pristine surface of amorphous InGaZnO₄, surface Zn atom (bonded to 3 O, and to O of the adsorbate; 1.6 Å below the adsorbate-free surface's top heavy atom) beside intact adsorbed EtOH, surface concentration Γ = 0.86 nm⁻²
functional: PBEsol ΔSCF on r²SCAN+rVV10 geometries
remark: its lab check passed, but had no case like this; one small patch, and a learned potential made the glass
core-level Zn 2p3/2 binding-energy shift (relative to the substrate's own line): 0.35 eV

W(110) with adsorbed CH₃CCH₂
functional: optB88-vdW//rev-vdW-DF2
remark: the same calculation in rev-vdW-DF2 missed its lab check
formation energy (against CH4(g) and H2(g)): 1.20 eV